Formula  Symmetry  System  Theory  Remark  Result
calcium tin selenide (Ca3SnSe4)  P4/mmm, #123  -  vdW-DF-cx  -  formation energy from the elements -1.79 eV per atom
yttrium ruthenium gallium germanide (Y3RuGa3Ge2)  P-62m, #189  -  DFT (PBEsol)  -  computed energy band gap 0.00 eV
ordered NiBr0.5Cl1.5  P-1, #2  ordering with P-1 symmetry, 50% of pairs unlike  HSE06 hybrid DFT  doubtful: it includes the strain energy of another functional's geometry  energy relative to the P1 ordering with 50% unlike pairs -1.605 meV atom⁻¹
ordered Mg0.25Zn0.75Se0.5Te0.5  P3m1, #156  -  PET-OMat-S (machine-learned potential)  without LO-TO splitting  maximum zone-center phonon frequency (no LO-TO splitting) 296 cm^-1
Rb2GeBr3Cl2I  P1, #1  -  rMGGAC  -  photon energy at which the absorption coefficient reaches 10 μm⁻¹ 5.514 eV; R at 589 nm 9.907 %; refractive index at 589 nm 1.891; absorption index k at 589 nm 0.195; refractive index at 193 nm 2.059; absorption index k at 193 nm 0.665
intermetallic Ti2AuAg  I4/mmm, #139  -  EAM (force field)  -  polycrystalline shear modulus in the Voigt-Reuss-Hill approximation 27.69 GPa; E_Hill 77.11 GPa; Voigt-Reuss-Hill Poisson ratio ν_VRH 0.392; polycrystalline longitudinal elastic wave velocity v_l 4.085 km/s; transverse elastic wave velocity in the polycrystal 1.719 km/s; Debye temperature from elastic constants 221.9 K
Ta5WCo6  Immm  -  DFT (PBEsol)  -  computed energy band gap 0.00 eV
Al4SiO8  C2/m, #12  -  rigid-ion Morse (force field)  -  lowest Γ-point phonon frequency excluding acoustic modes (imaginary reported as negative) -89.85 cm^-1